Calculated properties

r2SCAN+rVV10 predicts that a neutral Ga-on-Fe antisite in FeInGaO4 (Imma) (28-atom cell) has a density of states within about 0.4 eV of the Fermi level of 0.141 states/eV per atom, a spin polarisation near the Fermi level of -71.53 %, a net spin moment of the cell of 11.79 μB and a largest spin moment on one atom of 3.524 μB.